Calculated properties

gaseous SiMe(CF3), name: methyl(trifluoromethyl)silicon by ωB97M-V//ωB97X-D3(BJ) => Si(3p) character of the attached electron's orbital at the anion's equilibrium geometry 90 %, RMS radius of the excess-electron orbital in the relaxed anion 1.9 angstrom